diamond cubic Si (Fd-3m), Mnᵢ defect, charge 0, spin 3/2, about C3v symmetry, nucleus: Mn with 10 Si at 2.42 to 2.79 Å, part of the defect and with the most spin / PBEsol on HSE06 geometries (remark: not checked against measurements) / ⁵⁵Mn quadrupole coupling constant CQ: 21.3 MHz
monoclinic ZnGaInO₄ (P2/m), Mn(Ga) defect, Ga and Zn ordered in rows, charge +1, spin 3/2, about Cs symmetry, nucleus: Mn with 5 O at 1.78 to 2.02 Å, part of the defect and with the most spin / HSE06 (remark: not checked against measurements) / ⁵⁵Mn quadrupole coupling constant CQ: 40.2 MHz / η: 0.50
monoclinic HfO₂, Mn(Hf) defect, charge +2, spin 5/2, about C1 symmetry, nucleus: Mn with 6 O at 1.83 to 2.05 Å, part of the defect and with the most spin / DD-PBE0 on HSE06 geometries (remark: not checked against measurements) / ⁵⁵Mn quadrupole coupling constant CQ: 30.6 MHz